Compound; Case; Theory; Remark; Result
Si(110), with one H on each top Si atom; "etch step (*Si)(*SiH)SiBr2 + Br2(g) → (*SiH)SiBr3 + *SiBr (Br2 breaking the Si-Si back bond; once the site has reacted with 1 HBr), 1.25 nm² cell"; r²SCAN+rVV10; -; change Δp in the outward component of the cell's electric dipole moment from the starting surface to the final state with products adsorbed -0.10 e Å
Si0.5Ge0.5(100) surface with OH on the Si atom and H on the Ge atom of every dimer, on alternating sides of the dimer row; etch step (*Ge)2(*GeH)Si(OH) + HF(g) + H2O(g) → (*Ge)(*GeH)SiF(OH) + *GeH + H2O(g) (HF breaking the Si-Ge back bond, with H2O as the proton's relay), attack on the 2.39 Å bond of the Si with pre-reaction bonds to O (1.66 Å) and Ge (2.39, 2.39, 2.46 Å), in a cell of 1.22 nm²; r²SCAN+rVV10; one random arrangement of the alloy; outward surface dipole change per cell from before to after the step, with any gas-phase product removed -0.25 e Å
Ge(111):H (1 H per top Ge); "etch step (*Ge)GeF3 → *GeF + GeF2(g) (GeF2 leaving; once the site has reacted with 2 HF), 1.25 nm² supercell"; r²SCAN+rVV10; -; "difference in outward supercell dipole between the transition state and the starting surface (TS minus surface) -0.33 e Å; charge q on the reacting F at the TS geometry by Hirshfeld partitioning -0.25 e"